DFT results

| Crystal | Symmetry | Theory | Result |
|---|---|---|---|
| Ga2IrBa | #194 | DFT (r2SCAN) | volume 23.6 Å³/atom |
| Nb3IrRb2O12 | #166 | DFT (r2SCAN) | magnetisation 0.083 T; spin polarisation at Fermi level 100 % |
| LaIrSi | P21/c | DFT (r2SCAN) | interband ε2 (0.5 eV) 45; interband ε2 (0.75 eV) 27; interband ε2 (1 eV) 22; interband ε2 (1.25 eV) 18; interband ε2 (1.5 eV) 18; interband ε2 (2 eV) 18 |
| HfPbNa2Cl8 | #10 | r2SCAN+rVV10 shifted to the HSE06 gap | refractive index at long wavelengths 1.83; electronic permittivity 3.35; refractive index at 589 nm 1.88; birefringence at long wavelengths 0.096; birefringence at 589 nm 0.116; Abbe number 23 |
| Ge4SeS3 | #6 | r2SCAN+rVV10 shifted to the HSE06 gap | refractive index at 589 nm (nearly perpendicular to the ab plane) 3.21; refractive index at 589 nm (at 4° from a) 4.05; refractive index at 589 nm (along b) 6.05 |
| KCsPo | #129 | r2SCAN+rVV10 | electron mass (in the ab plane) 0.25 m_e; electron mass (along c) 0.23 m_e |
| ScVO4 (scandium vanadate) | #13 | DFT (r2SCAN) | field gradient Vzz (Sc) -3.81 ×10²¹ V/m²; field gradient's asymmetry (Sc) 0.37; quadrupole coupling size (Sc) 20.3 MHz; highest NQR line (Sc) 4.28 MHz; field gradient Vzz (V) -6.53 ×10²¹ V/m²; field gradient's asymmetry (V) 0.18 |
| Cd6MgLi | #187 | DFT (r2SCAN) | mean Bader charge (Li) 0.87 e; mean Bader charge (Mg) 1.53 e; mean Bader charge (Cd) -0.40 e |